Computed values

formula	system	theory	result
post-reaction complex of the abstraction MoI4 + SiCl3 → MoI3 + SiCl3I in the gas phase	quartet	ωB97X-D3(BJ)	r(Mo–I) of the scissile bond 2.84 Å; Mo-I Mayer bond order (bond broken by the reaction) 0.45; d(Si–I) for the bond formed by the reaction 2.41 Å; MBO of the Si–I bond that forms in the reaction 1.10
pre-reaction complex of the gas-phase protonolysis MoO2I2 + (CH3)2NNH2 → MoO2(CH3N(CH3)NH)I + HI	singlet	ωB97X-D3(BJ)	r(Mo–I) of the scissile bond 2.68 Å; Mo-I Mayer bond order (bond broken by the reaction) 0.98; r(H–N) of the scissile bond 1.02 Å; H-N Mayer bond order (bond broken by the reaction) 0.97; d(Mo–N) for the bond formed by the reaction 2.34 Å; MBO of the Mo–N bond that forms in the reaction 0.47